* Cu [Fm-3m], randomly distributed substitutional S on Cu sites, N_defects/N_sites = 12.0/100, static ions, directional average: r²SCAN + Kubo-Greenwood on PBEsol geometries ρ0 123 μΩ cm, residual resistivity per unit defect concentration 10 μΩ cm per % of sites
* H-containing amorphous SiOCN (11 at.% H, simulated as Si40O40N18C10H14), reaction Si-C + H2S → Si-SH + H-C of one molecule with one Si-C bond, bond of 1.98 Å with low transition-state and product energies, the attacked Si with 2 O, 1 N, 1 C, the leaving C with 2 H, 2 Si at 97°, 109° and 140° to the bond: r²SCAN on r²SCAN+rVV10 geometries (remark: not checked against measurements; the glass is a bond-switching model; includes a lasting rearrangement of the glass) initial-state energy (molecule next to the bond) referenced to the free gas and the bare glass 0.47 eV